First-principles data

Formula & Symmetry & Case & Method & Remark & Result & observed \\
\hline
MgZrPd & P31m & neutral Mg-on-Pd antisite (6-fold site), 27-atom cell & PBEsol & doubtful: the average over energy may be far from the value at the Fermi level itself, and can even change the other way & density of states within about 0.4 eV of the Fermi energy 0.866 states/eV per atom & - \\
Ti3VC3 & Cmcm & - & PBEsol & - & V/N 11 A^3/atom & - \\
pentaniobium trisilicide & P6_3/mcm, No. 193 & point defect Re_Si, 1 in 12 & r2SCAN & - & a 7.561 Å; lattice parameter c 5.260 Å; ⟨d⟩ from the doped site to its 11 NNs 2.773 Å; change in average atomic volume 0.826 % & - \\
Ba5 Sr4 & I4/mmm, No. 139 & neutral point defect H_i, 27-atom cell & PBEsol & - & density of states within about 0.4 eV of the Fermi energy 1.327 states/eV per atom & - \\
HfTiTa2Ge2 & I4mm & (100) surface, 7.6 Å film & HSE06 & - & calculated energy gap 0.0 eV & - \\
B2 CoFe & Pm-3m, No. 221 & - & PBEsol & - & a 2.802 Å & a = 2.855 Å (CsCl type (B2)) \\
In3 Ni2 & P-3m1, No. 164 & point defect Bi_In (11-fold site), 1 in 18 & GAM & doubtful: it includes the strain energy of another functional's geometry & ΔE_sub 0.5 eV & - \\
silver orthosilicate & P4_2/n, No. 86 & point defect Cr_Si, 1 in 4 & r2SCAN & doubtful & ΔE_sub 2.9 eV & - \\